Task: estimate the r²SCAN+rVV10 result for the (130) surface of AgZnInTe3 (space group C2221).
Answer: ionisation energy 5.33 eV

Task: estimate the r²SCAN+U result for the (110) surface of calcium manganese fluoride Ca$_2$MnF$_6$ (space group P4$_2$/mnm).
Answer: ionisation energy 5.91 eV

Task: estimate the DFT (r2SCAN) result for the monazite-type CaSO$_4$ (011) surface (space group P2$_1$/c).
Answer: ionisation energy 7.54 eV

Q: What does r²SCAN+rVV10 give for the ZnIn$_2$GeN$_4$ (102) surface (space group I$\bar{4}$2m)?
A: The ionisation energy is 5.30 eV.

Q: What does DFT (r2SCAN) give for the (11-2) surface of Ca5Si2N6 (space group C2/c)?
A: The ionisation energy is 3.16 eV.

Task: estimate the r²SCAN+rVV10 result for the (0001) surface of CdSb2O6 (space group P-31m).
Answer: ionisation energy 7.38 eV

Q: What does r²SCAN+rVV10 give for the (101) surface of Ca5ZnO6 (space group C2/m)?
A: The ionisation energy is 4.08 eV.

Task: estimate the DFT (r2SCAN) result for the Ag$_2$HgGeSe$_2$S$_2$ (100) surface (space group C2).
Answer: ionisation energy 5.24 eV

Q: What does DFT (r2SCAN) give for the (001) surface of hafnium nitride Hf$_3$N$_4$ (space group Cmcm)?
A: The ionisation energy is 5.57 eV.

Q: What does DFT (r2SCAN) give for the Te$_2$SeO$_7$ (010) surface (space group Pmn2$_1$)?
A: The ionisation energy is 8.38 eV.

As measured, Zn2SnO4 (Fd-3m) has an ionisation energy of 7.94 eV.
Q: What does DFT (r2SCAN) give for the (100) surface of Zn2SnO4 (space group P4122)?
A: The ionisation energy is 6.37 eV.

Task: estimate the r²SCAN+rVV10 result for the Tl$_2$ZnGeTe$_4$ (110) surface (space group I$\bar{4}$2m).
Answer: ionisation energy 4.50 eV